r²SCAN with HSE06 band edges predicts that the point defect Mg_Y in orthorhombic perovskite LaYO3 has an unpaired electron count at charge +1 of 0.00, an unpaired electron count at charge 0 of 1 and an unpaired electron count at charge -1 of 0.00.
r2SCAN gives an Os/F-terminated diamond (100) Schottky junction an interfacial energy of -0.47 J/m^2.
r²SCAN + SOC predicts that orthorhombic Co3Pt (No. 59) has a Pt orbital moment for magnetization along the b axis of 0.100 Bohr magnetons.
r2SCAN gives rhombohedral Ca2IrCu3 (No. 166) an EFG Vzz (Ir) of -30.7 ×10²¹ V/m² and an EFG asymmetry (Ir) of 0.00.
r2SCAN predicts that monoclinic Cu2Au2Zn (No. 12) has an unsigned quadrupole coupling constant (QCC) of Au of 87.7 MHz and a highest ν_NQR(Au) of 48.1 MHz.
r2SCAN gives tetragonal Ba3Au2Zn (No. 123) an EFG Vzz (Au) of -4.05 ×10²¹ V/m², an EFG asymmetry (Au) of 0.00, an unsigned quadrupole coupling constant (QCC) of Au of 53.6 MHz and a highest ν_NQR(Au) of 26.8 MHz.
HSE06 + SOC gives Cu2S (P43212) a number density of carriers of each sign without doping at 900 K of 3e+15 cm⁻³.
r²SCAN + SOC predicts that rhombohedral RbCrTe2 (No. 160) has a Cr orbital magnetic moment (spin quantization axis along c) of 0.029 Bohr magnetons and a μ_orb of Cr (spins ∥ a) of 0.020 Bohr magnetons.
r²SCAN + SOC predicts that tetragonal Li2SrRu2O7 (No. 139) has a Ru orbital magnetic moment (spin quantization axis along c) of -0.022 Bohr magnetons and a μ_orb of Ru (spins ∥ [110]) of -0.019 Bohr magnetons.
r2SCAN gives alpha-LiAlSiO4 (No. 146) (remark: signs depend on the cell's orientation) an electro-optic coefficient r33 of 0.03 pm/V, an electro-optic coefficient r22 of -0.03 pm/V, an electro-optic coefficient r11 of -0.01 pm/V, an electro-optic coefficient r51 of -0.01 pm/V, an electro-optic coefficient r41 of 0.00 pm/V and an electro-optic coefficient r13 of 0.00 pm/V.
GW (G₀W₀@r²SCAN) gives tetragonal Cd5OS4 (No. 119) a computed bandgap of 2.01 eV.
Measurements on TlSbS2 (P-1) find a band gap of 1.42 eV (thermal gap, conductivity vs temperature). G0W0 and the Wannier-Mott model, for the lowest exciton, which may be dark or indirect gives weissbergite (TlSbS2) (on the r2SCAN+rVV10 structure) (remark: with the binding by the Wannier–Mott model) a computed optical energy gap of 2.10 eV.
r²SCAN + SOC predicts that trigonal Mg2Al2Te2Se3 (No. 164) has an undoped conductivity σ along lattice vector a divided by scattering time τ at 900 K of 3.3e-05 ×10¹⁸ per Ω m s and a ratio of c-axis electrical conductivity to relaxation time at 900 K without doping of 2.9e-06 ×10¹⁸ per Ω m s.
HSE06 gives monoclinic Rb2ScNpS4 (No. 10) a computed bandgap of 1.26 eV.
r²SCAN with HSE06 band edges predicts that P on Si's site in Mg2GeSiN4 (Pmn21) (in the growth that favours it most) has an energy of defect formation with the Fermi level at the gap centre of 0.61 eV.
r2SCAN gives tetragonal YAuGa6 (No. 123) an EFG Vzz (Au) of 10.2 ×10²¹ V/m², an EFG asymmetry (Au) of 0.00, an unsigned quadrupole coupling constant (QCC) of Au of 135 MHz and a highest ν_NQR(Au) of 67.3 MHz.
r2SCAN predicts that the 197Au Mössbauer parameters of tetragonal La2AuGa7 (No. 115) has a gold quadrupole splitting Δ of -1.91 mm/s, an EFG Vzz (Au) of -18.0 ×10²¹ V/m² and an EFG asymmetry (Au) of 0.00.
r2SCAN gives ScHfIrAu (P4mm) an EFG Vzz (Hf) of 2.81 ×10²¹ V/m².
r²SCAN + SOC gives orthorhombic HfCoNiPt (No. 47) a Co orbital moment for magnetization along the b axis of 0.015 Bohr magnetons and a Hf orbital magnetic moment (spin quantization axis along c) of -0.013 Bohr magnetons.
r²SCAN with HSE06's shift gives a-InSbTe (atomic ratio In:Sb:Te = 8:57:35) (remark: a learned potential made the glass; this method failed a lab check: Tauc gap, between like materials) a computed Tauc gap of 0.334 eV.
r2SCAN predicts that Hf2BiAs (R3m) has a N(EF) including spin-orbit coupling of 0.07 per eV per atom.
HSE06 predicts that Mg vacancy in Mg3Al14O24 (Cm) (site 2a at 0.51 0 0.76) (remark: further charges may be stable) has a charge-state transition level (2+/+) referenced to the VBM of 0.74 eV.
r2SCAN predicts that tetragonal CoAuSn4 (No. 123) has an EFG Vzz (Co) of 0.45 ×10²¹ V/m², an unsigned quadrupole coupling constant (QCC) of Co of 4.55 MHz, a highest ν_NQR(Co) of 0.974 MHz and an EFG Vzz (Au) of -0.01 ×10²¹ V/m².
r²SCAN+rVV10 with dielectric-dependent hybrid r²SCAN band edges gives the ScN (100) [Fm-3m]/SiC (110) [F-43m] interface (remark: this method missed its lab check) an Ev(ScN) - Ev(SiC) of 0.66 eV.